Relaxed structures from a DFT study of interstitial H near the interface of amorphous La2O3 on amorphous SiO2

They can include metastable forms and reference structures, such as a clean host or a free molecule. Learned potentials proposed many of the starting structures, and made any amorphous part.

A periodic cell (HLa36O124Si35, charge +1), relaxed in HSE06:
196
Lattice="11 0 0 0 11 0 0 0 26.0342" pbc="T T T"
Si 1.356 3.876 0.059
La 4.891 10.431 0.102
O 5.692 8.102 0.274
O 0.964 8.172 0.324
La 1.329 0.865 0.47
O 7.406 10.808 0.611
O 9.969 0.413 0.843
La 8.708 3.001 0.775
O 2.715 3.344 0.844
O 0.103 3.248 0.863
La 10.323 6.447 0.89
O 3 10.455 1.112
La 2.803 7.013 1.377
O 6.098 3.297 1.56
O 8.795 4.956 2.196
O 9.489 8.225 2.54
La 7.259 8.998 2.502
O 5.367 10.585 2.462
O 0.915 6.121 2.573
La 6.477 5.341 2.796
O 8.587 2.052 2.863
O 4.11 5.719 2.934
O 1.306 0.955 2.951
La 10.064 0.08 3.295
La 2.717 3.853 3.312
La 6.33 1.56 3.399
O 2.747 8.282 3.376
La 3.102 10.577 3.472
O 6.373 7.51 4.045
O 4.086 2.296 4.143
La 9.594 3.903 4.216
La 0.174 7.57 4.177
O 7.953 10.234 4.386
O 6.971 4.122 4.571
O 0.981 3.691 4.847
O 0.391 9.833 4.814
La 3.993 7.124 4.948
O 10.125 1.656 5.055
O 3.541 4.934 5.625
O 9.996 5.791 5.643
O 6.362 1.462 5.715
La 1.265 1.562 5.722
O 3.001 10.754 5.989
La 5.306 3.471 6.131
O 1.769 7.354 6.06
La 7.336 8.55 6.09
La 8.456 0.973 6.464
La 1.391 5.147 6.736
O 5.192 8.183 6.882
La 1.306 9.454 6.988
O 8.693 3.078 7.591
O 1.426 2.78 7.717
La 8.767 5.593 7.728
O 7.309 10.314 7.65
La 4.806 10.563 7.703
O 10.498 10.954 7.687
O 8.707 7.874 7.839
O 6.237 4.955 8.085
O 4.961 2.038 8.257
O 10.873 5.259 8.603
O 2.76 9.896 8.665
O 2.886 5.439 8.856
La 4.822 6.801 9.011
La 10.517 2.882 9.195
La 6.965 2.969 9.218
La 9.227 9.754 9.152
La 3.124 2.977 9.321
O 5.124 9.177 9.843
O 8.876 1.358 10.037
O 8.546 4.489 10.144
La 1.155 6.121 10.417
O 0.061 8.531 10.558
O 1.13 3.717 10.72
O 2.615 1.242 10.868
La 2.832 9.832 10.852
O 6.109 6.588 11.112
O 3.162 7.307 11.165
O 6.474 2.349 11.545
O 4.149 3.792 11.505
O 8.439 9.834 11.457
La 6.314 8.853 11.699
La 8.007 5.34 12.1
La 8.47 1.146 12.16
Si 5.361 3.152 12.387
La 2.013 2.636 12.506
O 4.75 10.499 12.529
La 10.23 8.731 12.644
O 10.677 6.271 12.65
La 4.248 6.089 12.751
O 0.081 1.462 13.058
O 6.003 4.416 13.148
O 8.856 3.344 13.243
O 1.961 5.062 13.217
O 1.481 9.8 13.164
O 4.577 2.083 13.391
O 8.169 7.566 13.361
Si 4.725 0.496 13.763
Si 0.586 5.637 13.829
O 5.666 7.674 13.893
O 9.527 10.695 14.063
Si 10.529 0.855 14.42
Si 2.139 10.165 14.537
O 3.331 0.246 14.607
Si 7.117 7.729 14.592
O 6.085 0.363 14.659
Si 9.458 3.53 14.713
O 10.759 4.512 14.677
O 0.967 6.845 14.916
O 0.872 0.135 15.349
O 9.972 2.085 15.329
O 3.533 6.335 15.434
O 2.528 8.886 15.42
O 7.344 9.154 15.353
O 8.292 4.128 15.673
O 7.412 6.605 15.73
Si 2.241 7.326 15.772
Si 6.716 10.517 15.907
H 1.055 0.554 16.203
O 5.67 4.751 16.197
Si 7.261 5.149 16.385
Si 4.254 5.391 16.607
O 7.843 0.386 16.683
O 5.49 10.22 16.917
O 3.138 4.269 16.958
O 2.098 7.311 17.38
O 1.043 2.776 17.741
O 4.489 6.379 17.863
Si 8.322 1.132 18.031
O 7.647 5.151 17.97
O 9.942 1.295 18.111
O 7.631 2.584 18.176
Si 2.424 3.503 18.193
Si 3.354 7.399 18.425
O 3.941 8.879 18.524
Si 5.218 9.85 18.46
O 3.468 2.367 18.649
Si 10.797 2.514 18.768
O 9.829 3.81 18.868
Si 8.206 3.932 18.881
O 6.551 9.139 19.078
O 4.851 0.198 19.271
O 7.884 0.332 19.345
O 1.959 4.516 19.373
Si 3.801 1.286 19.806
O 2.881 6.903 19.854
Si 7.63 9.907 20.024
O 0.386 2.153 20.235
O 9.076 9.208 20.246
O 2.445 0.533 20.256
O 7.723 4.046 20.412
Si 2.502 5.499 20.544
O 4.437 2.129 21.029
Si 1.133 0.992 21.104
O 3.825 4.764 21.087
O 0.348 8.195 21.21
O 0.08 10.787 21.188
Si 10.281 9.399 21.338
O 6.858 10.149 21.409
O 1.489 5.918 21.741
Si 4.43 3.506 21.873
Si 7.498 3.822 21.992
O 2.878 8.077 22.241
O 5.914 3.879 22.319
Si 1.355 7.473 22.258
O 1.689 1.53 22.523
O 8.036 2.374 22.509
O 8.169 5.018 22.822
O 9.563 9.402 22.77
Si 6.319 10.092 22.897
O 4.767 9.688 23.069
O 3.567 3.293 23.226
Si 3.883 8.376 23.451
O 6.397 0.548 23.59
O 7.181 9.025 23.743
Si 2.496 2.166 23.787
O 4.91 7.198 23.827
O 0.847 7.772 23.756
Si 7.56 1.66 23.898
O 9.006 7.135 24.047
Si 8.76 8.708 23.96
Si 8.312 5.683 24.288
O 8.796 0.876 24.612
O 1.392 2.972 24.674
O 3.383 1.305 24.822
O 3.055 8.696 24.82
O 0.964 10.339 24.766
O 6.971 2.715 24.933
O 6.87 5.969 25.004
Si 1.351 8.827 24.95
O 9.204 4.896 25.328
Si 5.524 6.836 25.31
O 9.182 9.323 25.386
La 4.864 3.502 25.742
O 1.359 5.451 25.931
Si 8.834 10.836 25.906
O 4.546 5.775 26.026

A periodic cell (HLa36O124Si35, net moment 1 μB), relaxed in HSE06:
196
Lattice="11 0 0 0 11 0 0 0 26.0342" pbc="T T T"
Si 1.35 3.883 0.063
La 4.892 10.435 0.1
O 5.679 8.104 0.261
O 0.969 8.177 0.328
La 1.325 0.875 0.475
O 7.403 10.807 0.597
O 9.967 0.407 0.838
La 8.704 3.006 0.775
O 2.709 3.348 0.845
O 0.097 3.256 0.867
La 10.319 6.453 0.902
O 3.006 10.482 1.106
La 2.803 6.997 1.386
O 6.098 3.288 1.546
O 8.792 4.952 2.196
O 9.485 8.213 2.532
La 7.249 8.986 2.492
O 5.372 10.572 2.453
O 0.908 6.121 2.579
O 8.592 2.047 2.848
La 6.475 5.325 2.799
O 1.293 0.937 2.94
O 4.106 5.696 2.921
La 10.06 0.059 3.295
La 2.723 3.817 3.335
La 6.34 1.544 3.406
O 2.777 8.281 3.367
La 3.107 10.589 3.476
O 6.373 7.489 4.025
O 4.088 2.237 4.106
La 9.595 3.884 4.224
La 0.157 7.547 4.199
O 7.938 10.227 4.359
O 6.97 4.101 4.564
O 0.371 9.805 4.823
O 0.979 3.65 4.863
La 3.994 7.107 4.942
O 10.103 1.633 5.048
O 3.551 4.895 5.598
O 9.995 5.777 5.625
O 6.37 1.457 5.715
La 1.228 1.521 5.773
O 1.778 7.325 6.048
O 2.988 10.734 5.983
La 7.338 8.539 6.081
La 5.326 3.466 6.16
La 8.459 0.97 6.49
La 1.41 5.115 6.749
O 5.19 8.176 6.851
La 1.321 9.419 7.004
O 8.709 3.078 7.57
O 7.311 10.292 7.63
O 1.435 2.762 7.729
La 8.773 5.58 7.74
La 4.815 10.542 7.705
O 10.541 10.969 7.658
O 8.729 7.867 7.801
O 6.25 4.932 8.057
O 4.976 2.021 8.261
O 10.887 5.245 8.593
O 2.771 9.891 8.662
O 2.889 5.41 8.826
La 4.816 6.786 9.033
La 9.264 9.733 9.142
La 6.986 2.947 9.235
La 10.524 2.872 9.216
La 3.134 2.955 9.351
O 5.151 9.141 9.806
O 8.87 1.353 10.005
O 8.562 4.492 10.122
La 1.158 6.103 10.422
O 0.02 8.471 10.481
O 1.138 3.694 10.717
O 2.639 1.225 10.881
La 2.893 9.832 10.872
O 6.123 6.569 11.09
O 3.189 7.268 11.108
O 8.465 9.812 11.399
O 6.507 2.398 11.543
O 4.155 3.8 11.498
La 6.364 8.837 11.676
La 8.013 5.334 12.099
La 8.514 1.14 12.183
Si 5.369 3.166 12.385
O 4.858 10.533 12.427
La 1.991 2.595 12.54
O 10.677 6.256 12.638
La 10.259 8.733 12.619
La 4.243 6.089 12.757
O 0.014 1.463 12.976
O 1.544 9.68 13.027
O 8.823 3.363 13.223
O 5.989 4.437 13.158
O 1.958 5.055 13.198
O 8.181 7.58 13.345
O 4.6 2.079 13.369
Si 4.731 0.476 13.702
Si 0.579 5.615 13.823
O 5.684 7.678 13.868
O 9.494 10.696 13.958
O 3.317 0.191 14.447
Si 10.592 0.781 14.395
Si 2.035 10.18 14.466
O 6.073 0.337 14.634
O 10.753 4.476 14.647
Si 7.13 7.731 14.579
Si 9.453 3.484 14.692
O 0.951 6.806 14.923
O 0.852 0.069 15.171
O 9.943 2.033 15.259
H 1.918 2.567 15.335
O 2.503 8.881 15.331
O 3.531 6.35 15.415
O 7.341 9.142 15.368
O 8.295 4.1 15.671
O 7.431 6.586 15.695
Si 2.231 7.353 15.737
Si 6.706 10.516 15.891
O 5.665 4.768 16.19
Si 7.265 5.137 16.363
Si 4.256 5.431 16.599
O 7.822 0.399 16.668
O 5.483 10.23 16.91
O 3.141 4.322 16.988
O 2.102 7.341 17.353
O 1.001 2.888 17.744
O 4.502 6.439 17.839
Si 8.309 1.15 18.008
O 7.634 5.157 17.955
O 9.917 1.336 18.102
O 7.597 2.594 18.171
Si 2.403 3.545 18.198
Si 3.347 7.44 18.401
O 3.921 8.922 18.534
Si 5.202 9.881 18.452
O 3.43 2.387 18.641
Si 10.777 2.544 18.755
O 9.791 3.826 18.906
Si 8.171 3.939 18.878
O 6.528 9.16 19.084
O 4.851 0.237 19.261
O 7.88 0.344 19.327
O 1.972 4.539 19.408
Si 3.787 1.314 19.791
O 2.884 6.936 19.836
Si 7.618 9.929 20.012
O 0.384 2.165 20.216
O 9.059 9.219 20.245
O 2.451 0.545 20.273
O 7.663 4.056 20.407
Si 2.524 5.54 20.547
O 4.424 2.173 21.009
Si 1.124 1.01 21.089
O 3.855 4.824 21.101
O 0.334 8.211 21.21
O 0.071 10.803 21.176
Si 10.27 9.418 21.326
O 6.857 10.183 21.404
O 1.507 5.95 21.746
Si 4.419 3.536 21.871
Si 7.478 3.826 21.989
O 2.868 8.121 22.234
Si 1.351 7.502 22.256
O 5.902 3.877 22.355
O 1.66 1.547 22.521
O 8.028 2.379 22.501
O 8.167 5.017 22.814
O 9.561 9.427 22.764
Si 6.319 10.108 22.89
O 4.766 9.706 23.067
O 3.534 3.321 23.209
Si 3.877 8.398 23.445
O 6.396 0.557 23.598
O 7.178 9.031 23.727
Si 2.477 2.184 23.776
O 4.896 7.211 23.812
O 0.845 7.789 23.757
Si 7.561 1.668 23.896
Si 8.758 8.716 23.943
O 9.007 7.143 24.012
Si 8.312 5.694 24.274
O 8.798 0.881 24.606
O 1.377 2.983 24.676
O 3.376 1.328 24.805
O 3.054 8.714 24.817
O 0.958 10.348 24.774
O 6.976 2.724 24.93
O 6.87 5.992 24.982
Si 1.351 8.838 24.956
O 9.198 4.916 25.324
Si 5.515 6.841 25.292
O 9.176 9.322 25.375
La 4.857 3.495 25.738
O 1.354 5.457 25.934
Si 8.832 10.836 25.898
O 4.543 5.772 26.002

A periodic cell (HLa36O124Si35, net moment 1 μB), relaxed in HSE06:
196
Lattice="11 0 0 0 11 0 0 0 26.0342" pbc="T T T"
Si 1.345 3.881 0.063
La 4.887 10.43 0.103
O 5.673 8.101 0.262
O 0.961 8.173 0.329
La 1.32 0.872 0.473
O 7.397 10.806 0.6
O 9.961 0.406 0.84
La 8.698 3.003 0.777
O 2.702 3.345 0.846
O 0.091 3.253 0.865
La 10.312 6.45 0.904
O 3.001 10.479 1.109
La 2.796 6.993 1.387
O 6.093 3.285 1.549
O 8.787 4.95 2.199
O 9.483 8.21 2.536
La 7.248 8.985 2.498
O 5.367 10.568 2.459
O 0.902 6.115 2.582
La 6.471 5.321 2.803
O 1.29 0.938 2.94
O 8.588 2.046 2.851
O 4.101 5.695 2.923
La 10.059 0.06 3.297
La 2.72 3.814 3.337
La 6.337 1.54 3.411
O 2.767 8.277 3.37
La 3.099 10.585 3.478
O 6.37 7.487 4.029
O 4.089 2.24 4.11
La 9.595 3.884 4.226
La 0.159 7.547 4.201
O 7.937 10.226 4.363
O 6.969 4.099 4.569
O 0.375 9.807 4.824
O 0.98 3.649 4.87
La 3.992 7.107 4.944
O 10.103 1.633 5.05
O 3.552 4.896 5.603
O 9.995 5.776 5.629
O 6.368 1.455 5.721
La 1.226 1.521 5.781
O 2.989 10.733 5.984
O 1.778 7.324 6.053
La 7.336 8.538 6.087
La 5.324 3.465 6.165
La 8.46 0.969 6.492
La 1.411 5.114 6.755
O 5.189 8.175 6.853
La 1.323 9.42 7.007
O 8.712 3.075 7.574
O 7.312 10.292 7.636
O 1.433 2.761 7.738
La 8.774 5.577 7.742
La 4.814 10.543 7.707
O 10.539 10.963 7.657
O 8.726 7.865 7.807
O 6.254 4.931 8.061
O 4.975 2.021 8.267
O 10.89 5.246 8.6
O 2.768 9.91 8.666
O 2.891 5.408 8.832
La 4.82 6.783 9.036
La 9.265 9.732 9.146
La 6.988 2.943 9.236
La 10.523 2.877 9.229
La 3.132 2.952 9.362
O 5.148 9.137 9.807
O 8.872 1.351 10.011
O 8.566 4.487 10.123
La 1.161 6.104 10.427
O 0.029 8.477 10.486
O 1.143 3.695 10.733
O 2.635 1.231 10.9
La 2.888 9.832 10.876
O 6.123 6.568 11.092
O 3.188 7.268 11.119
O 8.466 9.812 11.404
O 6.51 2.401 11.544
O 4.153 3.8 11.508
La 6.364 8.837 11.676
La 8.014 5.333 12.099
La 8.516 1.14 12.189
Si 5.373 3.167 12.389
O 4.85 10.531 12.419
La 1.994 2.596 12.559
O 10.688 6.254 12.638
La 10.264 8.733 12.624
La 4.245 6.09 12.765
O 0.01 1.477 12.982
O 1.543 9.691 13.036
O 8.822 3.366 13.226
O 5.992 4.438 13.161
O 1.963 5.047 13.221
O 8.187 7.573 13.341
O 4.61 2.076 13.373
Si 4.737 0.471 13.698
Si 0.581 5.615 13.831
O 5.692 7.679 13.872
O 9.507 10.695 13.963
Si 10.595 0.79 14.4
O 3.325 0.195 14.45
Si 2.037 10.192 14.473
O 6.088 0.312 14.613
Si 7.14 7.729 14.578
Si 9.449 3.487 14.696
O 10.749 4.48 14.655
O 0.948 6.815 14.924
O 0.866 0.099 15.173
O 9.937 2.037 15.264
O 2.493 8.893 15.344
O 3.527 6.365 15.419
O 7.364 9.137 15.366
O 8.287 4.098 15.674
O 7.443 6.588 15.696
Si 2.224 7.363 15.743
Si 6.712 10.505 15.885
O 5.661 4.787 16.187
Si 7.264 5.141 16.364
H 5.032 2.095 16.466
Si 4.247 5.436 16.599
O 7.814 0.395 16.673
O 5.483 10.202 16.893
O 3.134 4.32 16.972
O 2.093 7.344 17.358
O 0.989 2.89 17.728
O 4.489 6.435 17.848
Si 8.301 1.149 18.011
O 7.63 5.158 17.957
O 9.909 1.332 18.103
O 7.592 2.594 18.171
Si 2.387 3.55 18.184
Si 3.338 7.441 18.407
Si 5.197 9.88 18.441
O 3.915 8.922 18.535
O 3.408 2.396 18.65
Si 10.774 2.542 18.747
O 9.787 3.823 18.906
Si 8.168 3.939 18.879
O 6.522 9.164 19.079
O 4.843 0.245 19.233
O 7.871 0.349 19.333
O 1.956 4.554 19.387
Si 3.779 1.314 19.785
O 2.876 6.941 19.843
Si 7.609 9.93 20.013
O 0.389 2.162 20.205
O 9.05 9.221 20.245
O 2.451 0.536 20.274
O 7.66 4.056 20.407
Si 2.51 5.539 20.54
O 4.425 2.164 21.005
Si 1.122 1.007 21.085
O 3.836 4.81 21.09
O 0.326 8.211 21.211
O 0.065 10.803 21.174
Si 10.263 9.419 21.326
O 6.842 10.176 21.404
O 1.496 5.948 21.743
Si 4.411 3.53 21.865
Si 7.471 3.827 21.988
O 2.86 8.118 22.238
O 5.893 3.88 22.347
Si 1.343 7.499 22.255
O 1.654 1.546 22.518
O 8.02 2.379 22.502
O 8.16 5.016 22.815
O 9.553 9.426 22.764
Si 6.31 10.106 22.892
O 4.758 9.704 23.074
O 3.531 3.313 23.206
Si 3.869 8.395 23.448
O 6.389 0.556 23.597
O 7.171 9.031 23.73
Si 2.471 2.181 23.774
O 4.889 7.208 23.813
O 0.837 7.785 23.757
Si 7.554 1.667 23.896
Si 8.751 8.716 23.944
O 8.997 7.142 24.015
Si 8.304 5.693 24.276
O 8.79 0.881 24.608
O 1.373 2.983 24.674
O 3.368 1.324 24.805
O 3.046 8.707 24.821
O 0.952 10.343 24.775
O 6.968 2.723 24.931
O 6.861 5.987 24.983
Si 1.343 8.833 24.957
O 9.19 4.914 25.326
Si 5.508 6.838 25.294
O 9.17 9.322 25.375
La 4.85 3.493 25.739
O 1.348 5.455 25.936
Si 8.826 10.835 25.9
O 4.535 5.769 26.004

A periodic cell (HLa36O124Si35, charge -1), relaxed in HSE06:
196
Lattice="11 0 0 0 11 0 0 0 26.0342" pbc="T T T"
O 4.549 5.77 0.004
Si 1.367 3.88 0.104
La 4.9 10.445 0.11
O 5.685 8.097 0.29
O 1.006 8.172 0.312
La 1.313 0.86 0.479
O 7.405 10.784 0.601
O 9.963 0.411 0.848
La 8.721 3.002 0.811
O 0.116 3.235 0.893
O 2.719 3.33 0.883
La 10.332 6.464 0.92
O 3.016 10.515 1.101
La 2.824 7.021 1.442
O 6.118 3.292 1.548
O 8.814 4.934 2.242
O 5.375 10.608 2.433
O 9.419 8.171 2.502
La 7.193 8.98 2.52
O 0.914 6.188 2.618
La 6.465 5.34 2.79
O 1.235 0.864 2.926
O 8.58 2.031 2.859
O 4.088 5.66 2.951
La 10.028 0.022 3.317
La 6.325 1.571 3.408
La 2.666 3.797 3.392
O 2.975 8.343 3.355
La 3.125 10.658 3.501
O 4.041 2.174 4.056
O 6.36 7.46 4.053
La 9.507 3.826 4.301
La 10.964 7.456 4.256
O 7.884 10.19 4.38
O 6.913 4.085 4.53
O 0.901 3.613 4.915
O 0.214 9.686 4.85
La 3.972 7.088 4.962
O 10.025 1.573 5.071
O 3.49 4.834 5.595
O 9.886 5.768 5.647
O 6.372 1.511 5.701
La 1.119 1.478 5.917
O 1.72 7.264 5.986
O 2.85 10.739 6.018
La 7.324 8.536 6.112
La 5.296 3.486 6.18
La 8.401 0.988 6.552
La 1.375 5.074 6.786
O 5.162 8.184 6.864
La 1.23 9.322 6.985
O 8.711 3.125 7.542
O 7.247 10.276 7.626
O 10.582 0.084 7.677
O 1.372 2.766 7.803
La 8.748 5.611 7.795
O 8.83 7.936 7.794
La 4.757 10.48 7.801
O 6.229 4.964 8.004
O 4.934 2.023 8.248
O 10.866 5.263 8.622
O 2.744 9.585 8.602
O 2.861 5.372 8.817
La 4.718 6.848 9.059
La 6.928 2.991 9.208
La 9.268 9.813 9.161
La 10.444 2.856 9.322
La 3.097 2.936 9.388
O 5.138 9.188 9.822
O 8.649 1.335 9.935
O 8.559 4.512 10.098
La 1.156 5.998 10.457
O 0.173 8.795 10.451
O 1.133 3.669 10.69
La 2.417 9.713 10.809
O 2.586 1.145 10.857
O 6.038 6.575 11.047
O 3.096 7.306 11.04
O 8.443 9.76 11.364
O 6.472 2.76 11.515
O 4.008 3.85 11.556
La 6.329 8.875 11.668
La 7.869 5.331 12.078
La 8.256 1.124 12.167
Si 5.276 3.332 12.428
O 5.947 0.052 12.541
O 10.68 1.73 12.551
La 1.962 2.506 12.568
O 10.697 6.352 12.574
La 10.204 8.783 12.663
La 4.128 6.224 12.803
O 1.346 9.65 13.046
O 1.903 5.058 13.118
O 5.823 4.611 13.237
O 8.577 3.421 13.259
O 4.633 2.183 13.429
O 8.171 7.541 13.401
Si 5.015 0.611 13.713
Si 0.556 5.664 13.769
O 5.674 7.715 13.845
O 9.686 10.771 13.88
O 3.605 10.855 13.865
Si 10.684 1.018 14.033
O 1.262 0.805 14.368
Si 2.173 10.153 14.367
O 10.656 4.55 14.524
Si 9.38 3.546 14.635
Si 7.094 7.757 14.596
O 2.926 8.508 14.592
O 0.989 6.757 14.934
O 5.939 0.568 15.051
O 9.98 2.105 15.079
O 7.283 9.229 15.294
O 3.57 6.123 15.384
Si 2.402 7.325 15.506
O 8.34 4.163 15.738
O 7.34 6.648 15.778
H 1.796 10.111 15.799
Si 6.663 10.517 16.03
O 5.725 4.684 16.3
Si 7.289 5.171 16.425
Si 4.291 5.327 16.624
O 7.84 0.306 16.81
O 3.191 4.228 17.059
O 2.285 7.631 17.104
O 5.513 10.058 17.069
O 1.018 2.823 17.737
O 4.486 6.411 17.815
O 7.693 5.181 18.016
Si 8.333 1.137 18.084
O 9.939 1.313 18.113
O 7.632 2.591 18.215
Si 2.441 3.404 18.212
Si 3.341 7.448 18.319
O 3.44 2.198 18.586
Si 5.26 9.796 18.624
Si 10.807 2.51 18.765
O 3.997 8.829 18.783
O 9.838 3.802 18.941
Si 8.218 3.939 18.912
O 6.614 9.122 19.237
O 4.922 0.173 19.409
O 7.934 0.372 19.438
O 2.036 4.317 19.497
O 2.641 6.83 19.619
Si 3.823 1.262 19.838
Si 7.708 9.943 20.101
O 0.409 2.103 20.221
O 9.144 9.219 20.276
O 2.503 0.5 20.37
O 7.713 4.053 20.444
Si 2.51 5.49 20.493
O 4.412 2.254 20.977
Si 1.159 0.994 21.136
O 3.916 4.935 21.078
O 0.395 8.19 21.219
O 0.122 10.781 21.271
Si 10.334 9.391 21.377
O 6.996 10.222 21.509
O 1.516 5.898 21.718
Si 4.421 3.613 21.849
Si 7.486 3.817 22.018
Si 1.403 7.446 22.244
O 2.94 8.018 22.203
O 5.907 3.903 22.359
O 7.998 2.354 22.526
O 1.663 1.586 22.552
O 9.599 9.359 22.8
O 8.181 4.993 22.862
Si 6.357 10.092 22.944
O 4.809 9.654 23.01
O 3.513 3.396 23.173
Si 3.924 8.355 23.424
O 6.371 0.535 23.674
O 0.909 7.75 23.746
Si 2.497 2.243 23.781
O 4.943 7.183 23.835
O 7.203 9.014 23.793
Si 7.55 1.651 23.93
Si 8.785 8.689 23.99
O 9.025 7.116 24.072
Si 8.325 5.667 24.323
O 8.795 0.852 24.608
O 1.396 3.018 24.696
O 3.42 1.391 24.789
O 3.094 8.717 24.779
O 0.988 10.329 24.751
Si 1.392 8.822 24.938
O 6.985 2.72 24.959
O 6.888 5.97 25.041
Si 5.531 6.828 25.33
O 9.223 4.892 25.361
O 9.215 9.31 25.408
La 4.855 3.489 25.768
Si 8.836 10.822 25.914
O 1.367 5.453 25.992

A periodic cell (HLa36O124Si35, charge -1), relaxed in HSE06:
196
Lattice="11 0 0 0 11 0 0 0 26.0342" pbc="T T T"
Si 1.358 3.861 0.083
La 4.896 10.428 0.105
O 1.006 8.147 0.292
O 5.68 8.095 0.258
La 1.311 0.846 0.473
O 7.401 10.773 0.588
La 8.703 2.99 0.794
O 9.966 0.368 0.854
O 0.102 3.212 0.864
O 2.709 3.318 0.87
La 10.324 6.45 0.926
O 3.009 10.49 1.102
La 2.81 6.973 1.42
O 6.118 3.265 1.548
O 8.796 4.93 2.218
O 5.372 10.56 2.443
O 9.469 8.184 2.526
La 7.222 8.956 2.493
O 0.902 6.132 2.605
O 8.6 2.026 2.849
La 6.468 5.296 2.815
O 1.262 0.885 2.927
O 4.092 5.646 2.932
La 10.043 0.026 3.327
La 6.354 1.506 3.439
La 2.699 3.759 3.384
O 2.841 8.285 3.372
La 3.104 10.612 3.497
O 6.358 7.453 4.029
O 4.087 2.165 4.064
La 0.093 7.504 4.248
La 9.564 3.84 4.264
O 7.886 10.209 4.33
O 6.962 4.066 4.569
O 0.945 3.584 4.911
O 0.304 9.743 4.868
La 3.975 7.074 4.956
O 10.039 1.59 5.084
O 3.52 4.831 5.591
O 9.971 5.756 5.632
O 6.362 1.451 5.739
La 1.138 1.469 5.909
O 1.762 7.282 6.048
O 2.919 10.733 6.007
La 7.309 8.55 6.089
La 5.317 3.46 6.193
La 8.436 0.993 6.591
La 1.384 5.072 6.785
O 5.149 8.188 6.836
La 1.304 9.359 7.051
O 8.683 3.111 7.579
O 7.266 10.275 7.628
La 4.788 10.539 7.736
O 10.548 10.965 7.659
O 1.354 2.756 7.809
La 8.75 5.579 7.758
O 8.729 7.88 7.783
O 6.229 4.95 8.032
O 4.935 2.033 8.262
O 10.86 5.264 8.613
O 2.76 9.856 8.685
O 2.874 5.405 8.805
La 4.775 6.818 9.047
La 9.257 9.722 9.163
La 6.931 2.973 9.258
La 10.461 2.913 9.368
La 3.085 2.96 9.408
O 5.166 9.149 9.8
O 8.706 1.354 9.955
O 8.547 4.492 10.133
La 1.154 6.125 10.427
O 0.02 8.529 10.418
O 1.138 3.733 10.72
O 2.594 1.228 10.914
La 2.866 9.85 10.925
O 6.096 6.57 11.069
O 3.183 7.288 11.062
O 8.438 9.81 11.405
O 6.421 2.456 11.543
O 4.059 3.789 11.56
La 6.352 8.841 11.687
La 7.94 5.37 12.107
La 8.372 1.131 12.17
Si 5.29 3.179 12.435
O 4.91 10.585 12.401
O 10.679 1.723 12.59
La 1.938 2.563 12.608
O 10.735 6.321 12.581
La 10.313 8.777 12.621
La 4.202 6.136 12.783
O 1.497 9.764 12.986
O 8.616 3.441 13.241
O 5.898 4.469 13.186
O 1.961 5.049 13.155
O 4.577 2.056 13.428
O 8.255 7.554 13.382
Si 4.772 0.444 13.744
Si 0.594 5.64 13.775
O 5.761 7.652 13.86
O 9.704 10.74 13.88
Si 10.67 1.001 14.078
O 1.222 0.818 14.457
O 10.711 4.497 14.518
Si 2.064 10.163 14.485
O 6.191 0.346 14.589
Si 9.4 3.536 14.631
Si 7.188 7.724 14.595
O 3.508 10.988 14.601
O 2.9 8.561 14.68
O 0.995 6.747 14.928
O 9.931 2.08 15.093
O 3.6 6.148 15.349
O 7.408 9.15 15.362
Si 2.399 7.319 15.515
O 8.372 4.136 15.745
H 1.256 9.867 15.699
O 7.442 6.604 15.753
Si 6.773 10.529 15.872
O 5.753 4.691 16.251
Si 7.321 5.15 16.418
Si 4.32 5.337 16.581
O 7.884 0.415 16.652
O 5.562 10.258 16.914
O 3.221 4.23 16.994
O 2.261 7.528 17.128
O 1.026 2.874 17.703
O 4.531 6.407 17.78
Si 8.359 1.16 17.991
O 7.697 5.18 18.012
O 9.965 1.337 18.07
O 7.648 2.603 18.177
Si 2.449 3.462 18.171
Si 3.395 7.458 18.28
Si 5.285 9.88 18.449
O 4.03 8.896 18.55
O 3.431 2.262 18.597
Si 10.827 2.531 18.735
O 9.846 3.81 18.938
Si 8.227 3.937 18.902
O 6.616 9.159 19.071
O 4.924 0.21 19.302
O 7.945 0.354 19.317
O 2.046 4.44 19.406
O 2.807 6.91 19.665
Si 3.831 1.274 19.799
Si 7.69 9.939 20.001
O 0.455 2.124 20.181
O 9.124 9.221 20.233
O 2.519 0.492 20.33
O 7.711 4.036 20.429
Si 2.562 5.537 20.465
O 4.438 2.219 20.969
Si 1.175 0.992 21.095
O 3.921 4.892 21.063
O 0.388 8.206 21.183
O 0.112 10.797 21.201
Si 10.322 9.406 21.326
O 6.937 10.195 21.398
O 1.544 5.935 21.672
Si 4.434 3.579 21.839
Si 7.498 3.811 22.005
Si 1.403 7.475 22.212
O 2.93 8.069 22.183
O 5.918 3.881 22.35
O 1.674 1.56 22.525
O 8.035 2.359 22.519
O 8.189 4.995 22.838
O 9.607 9.385 22.761
Si 6.362 10.086 22.868
O 4.811 9.669 22.996
O 3.527 3.361 23.163
Si 3.919 8.376 23.407
O 6.414 0.523 23.601
O 0.906 7.757 23.717
O 7.212 8.999 23.702
Si 2.5 2.213 23.764
O 4.925 7.189 23.808
Si 7.567 1.645 23.91
Si 8.79 8.69 23.939
O 9.04 7.118 24.024
Si 8.331 5.678 24.295
O 8.808 0.864 24.618
O 1.401 2.996 24.676
O 3.415 1.361 24.782
O 3.09 8.728 24.765
O 0.972 10.32 24.752
O 6.97 2.698 24.939
Si 1.387 8.814 24.924
O 6.89 5.987 24.998
O 9.211 4.899 25.348
Si 5.525 6.826 25.297
O 9.192 9.303 25.37
La 4.854 3.472 25.766
Si 8.836 10.81 25.905
O 1.357 5.435 25.973
O 4.553 5.758 26.006
